{"compound": "intermetallic V4Rh5Pt4", "space_group": "I4/m, tetragonal", "method": "DFT (r2SCAN)", "ΘCW [K]": 169}
{"compound": "Mg3PtGa3", "space_group": "C2/m", "method": "DFT (r2SCAN)", "Pt-site Vzz [×10²¹ V/m²]": 19.8, "EFG asymmetry parameter η at the Pt site": 0.90}
{"compound": "gold germanide (AuGe)", "space_group": "Fddd, orthorhombic", "system": "197Au Mössbauer spectrum", "method": "DFT (r2SCAN)", "QS(Au) [mm/s]": 0.99, "Au-site Vzz [×10²¹ V/m²]": 9.35, "EFG asymmetry parameter η at the Au site": 0.10}
{"compound": "strontium copper osmium oxide (SrCuOsO5)", "space_group": "C2/c, monoclinic", "method": "hybrid DFT (HSE06)", "calculated minimum direct band gap [eV]": 0.85}
{"compound": "6H-zinc sulphide", "space_group": "P63mc, hexagonal", "system": "electrons as charge carriers", "method": "HSE06 with spin–orbit coupling", "S (300 K, doping 1e+19 cm⁻³) [μV/K]": -118}
{"compound": "monoclinic hafnia", "space_group": "P21/c, monoclinic", "system": "(O_i + H_i) complex", "method": "DFT (r2SCAN)", "metastable charge-state transition level (3+/2+) referenced to the VBM [eV]": -0.15, "metastable charge-state transition level (2+/+) referenced to the VBM [eV]": -0.04}
{"compound": "LaHO (lanthanum oxyhydride)", "space_group": "P4/nmm, tetragonal", "system": "holes in the valence band", "method": "HSE06 with spin–orbit coupling", "S (600 K, doping 1e+21 cm⁻³) [μV/K]": 66}
{"compound": "potassium copper vanadium chloride (KCuVCl5)", "space_group": "C2/c, monoclinic", "method": "r2SCAN with spin–orbit coupling", "anisotropy constant K [MJ/m³]": 0.038, "magneto-crystalline anisotropy energy E_MCA [meV per magnetic atom]": 0.046}